ordered Ge0.75Si0.25O2 [P2, No. 3], +1% biaxial strain in the (001) plane; GLLB-SC; electron effective mass m*: 0.31 m0
baddeleyite-type TiO2 [P21/c]; GGA-PBEsol; electron effective mass m*: 1.82 m0; vs experimental value: TiO2 (anatase, I41/amd): electron mass 1 m_e (smallest effective mass, slightly oxygen-deficient)
strontium titanium tin oxide Sr2TiSnO6 [P4/mmm, No. 123]; GGA-PBEsol (remark: doubtful); electron effective mass m*: 0.64 m0
ordered Hf0.75Ti0.25S2 [P2/m, No. 10], on the lattice of Hf3ZrS8; PBE+D3(BJ) (remark: doubtful); electron effective mass m*: 0.80 m0
wurtzite GaP [P63mc, No. 186], -1.5% biaxial strain in the (0001) plane; GGA-PBEsol; electron effective mass m*: 0.31 m0; vs experimental value: GaP (F-43m): electron mass 0.25 m_e (n-type, cyclotron mass, B along [100], pulsed-field cyclotron resonance)
TiSiO4 [P2, No. 3], +3% biaxial strain in the (010) plane, other dimensions held; GGA-PBE (remark: doubtful); electron effective mass m*: 6.29 m0
yttrium scandium nitride YSc2N3 [P-3m1, No. 164]; mBJ; electron effective mass m*: 0.32 m0
lutetium cadmium sulfide Lu2CdS4 [Fd-3m, No. 227]; PBEsol+D3(BJ); electron effective mass m*: 0.20 m0
ordered PbZr0.5Ti0.5O3 [R3m, No. 160]; mBJ; electron effective mass m*: 1.84 m0
aluminum titanium oxide Al2TiO5 [Cmc21, No. 36]; GGA-PBEsol (remark: doubtful); electron effective mass m*: 2.75 m0
sodium antimonide NaSb [P21/c, No. 14]; r²SCAN; electron effective mass m*: 0.30 m0
ordered AlAs0.4Sb0.6 [R3m, No. 160]; GGA-PBE; electron effective mass m*: 0.09 m0